Simulation summary

| formula | symmetry | case | functional | remark | result |
|---|---|---|---|---|---|
| monoclinic HfO2 | P21/c | Ti on Hf's site, charge -1, spin 1/2, about C1 symmetry, nucleus: O with 3 Hf at 2.11 to 2.21 Å and 1 Ti at 2.19 Å, 2.19 Å from the atom with the most spin | r²SCAN on HSE06 geometries | in a test radical the isotropic part was over 25% off the all-electron value | isotropic hyperfine interaction with the oxygen-17 nucleus -0.43 MHz; b(¹⁷O) in A∥ = a + 2b -2.23 MHz |
| rutile tin(IV) oxide | - | Al–vacancy defect pair (Al$_{Sn}$–V$_{O}$), charge +1, atom: Al with 5 O at 1.77 to 1.92 Å, part of the defect | PBEsol ΔSCF on r²SCAN geometries | such values missed their lab check, which had only other elements | ΔE$_{B}$(Al 2p) relative to Al_Sn (q = -1) 0.60 eV |
| F$_{2}$ on clean Ir(111) | - | coverage 0.98 per nm², reacted: split into 2 × F (on Ir), 1 F-F bond opened | r²SCAN+rVV10 | - | Σq_Bader over the original adsorbate atoms -1.14 e; adsorbate-induced work-function shift, Δφ 0.63 eV |
| a-Ga-Zn-O (cation ratio Ga:Zn = 1:1) | - | Zn atom (neighbours O at 1.94, 1.95 and 2.03 Å; H at 1.61 Å; nearest metal Ga at 3.05 Å; 1.61 Å from the defect) at an O vacancy holding one H (charge +1; as H on metal; the missing O was bonded to 2 Ga and 1 Zn; nearest metals Zn at 1.9 Å, Ga at 2.1 Å, Ga at 2.2 Å, Ga at 3.2 Å and Zn at 3.2 Å) | LAK ΔSCF on r²SCAN geometries | not checked against measurements; a learned potential made the glass; without the cell's charged background, about 0.2 eV higher per unit of positive charge | Zn 2p core-level binding energy shift relative to the Zn average in the defect-free film -0.05 eV |